Computed values

We ran r2SCAN linear response, Monte Carlo on Sr₂MnP₂ (space group Cmc2₁) and found that its T_N (linear response) is 98 K. We ran r2SCAN+U on Ba₅Ni₅O₁₄ (space group P-3m1) and found that its ΔE_f is -1.82 eV atom⁻¹. In experiments on Fe2C (ε), the saturation moment per atom is 1.15 μB. We ran PBE on eta carbide (Fe₂C) and found that its magnetic moment per atom is 1.07 Bohr magnetons per atom. When Na2LiAlF6 (space group Fm-3m) is calculated with PBE0, the calculated direct gap E_g^dir is 9.80 eV, the mass density is 3.00 g/cm3 and the E_hull (compound itself excluded from the hull) is 36 meV per atom. We ran r2SCAN on Na2LuAuCl6 (space group P21/c) and found that its magnetic moment per atom is 0.00 Bohr magnetons per atom. When CoICl (space group Pna21) is calculated with r2SCAN+U, the volume per atom is 33.8 Å³ per atom. We ran r2SCAN on Li₂Fe₁₁Pd₃N₄ (space group C2/m) and found that its largest atomic magnetic moment is 3.04 μB, its saturation magnetic polarisation J_s is 1.64 T, its magnitude of the spin polarization at the Fermi level is 60 % and its lowest energy among non-FM spin configurations, referenced to FM is 25 meV per magnetic atom. We ran the RPA on formation and cohesion (on PBEsol's orbitals) on LiCa₂In (space group Fm-3m) and found that its RPA cohesive energy is 2.03 eV atom⁻¹. We ran r2SCAN+U on Mn₂OF₂ (space group C2/c) and found that its volume per atom is 12.6 Å³ per atom. Experiment gives PbS (rocksalt, Fm-3m) a smallest direct gap of 0.41 eV (300 K, direct). When PbS (lead sulfide) (space group R3m) is calculated with r2SCAN, the calculated direct gap E_g^dir is 1.92 eV. When CoAlVO₄ (space group Imma) is calculated with r2SCAN, the largest atomic magnetic moment is 2.42 μB and the saturation magnetic polarisation J_s is 0.17 T. When PbLu₂F₈ (space group C2/m) is calculated with r2SCAN, the volume per atom is 12.9 Å³ per atom.